{"compound": "Ge", "space_group": "P63/mmc", "system": "hexagonal-diamond structure, in tension along [0001], other stresses relaxed", "method": "DFT (r2SCAN)", "distance between the Ge-Ge neighbours that the load stretches most (at 0% tensile strain) [Å]": 2.472, "distance between the Ge-Ge neighbours that the load stretches most (at 1% tensile strain) [Å]": 2.489, "distance between the Ge-Ge neighbours that the load stretches most (at 2.5% tensile strain) [Å]": 2.516, "distance between the Ge-Ge neighbours that the load stretches most (at 5% tensile strain) [Å]": 2.564, "distance between the Ge-Ge neighbours that the load stretches most (at 7.5% tensile strain) [Å]": 2.617, "distance between the Ge-Ge neighbours that the load stretches most (at 10% tensile strain) [Å]": 2.671}
{"compound": "amorphous Al2O3 with 7.2 OH per nm²", "system": "Mo atom (in a molecule with no bond to the surface; bonded to 12 C) of intact adsorbed Mo(C6H6)2, coverage 0.90 per nm²", "method": "HSE06 ΔSCF on r2SCAN+rVV10 geometries", "remark": "its lab check passed, but had no case like this; one small patch, and a learned potential made the glass; the surface is metastable, as it has a lower form; its calibration, in a metal, may not carry over; less sure for a transition metal in a compound", "core-level Mo 3d5/2 binding energy (from the vacuum level of the adsorbate-free surface, calibrated to one measured line) [eV]": 231.99}